{"compound": "tetragonal zirconium oxide", "system": "V_Zr-mediated Al_Zr diffusion, net charge -5", "method": "HSE06", "remark": "The guest and the vacancy have formal charges of one sign, so they may repel, and be kept together only by the definition; With this defect the whole of the smaller supercell can distort from the tetragonal structure, and fall in r2SCAN by 0.8 eV", "migration energy barrier along the [0 0 1] direction [eV]": 2.08, "highest saddle-point energy for solute jumps [eV]": 1.92}